{"formula": "N vacancy near the interface of a SiO₂ layer on top of Si₃N₄", "case": "at a depth of 3.1 Å in amorphous Si₃N₄ from interface 1, 3-fold coordinated by Si", "xc": "DFT-HSE06", "remark": "one site in one model; a metastable level; the glass itself may hold the carrier; a nearby site is lower; a lower state of another sort isn't counted; this method missed its lab check", "(-1/-2) charge transition level above the a-Si₃N₄ VBM [eV]": 4.02, "E_CBM(a-Si₃N₄) − ε(-1/-2) [eV]": 0.42, "(-1/-2) charge transition level above the a-SiO₂ VBM [eV]": 6.44, "E_CBM(a-SiO₂) − ε(-1/-2) [eV]": 1.03}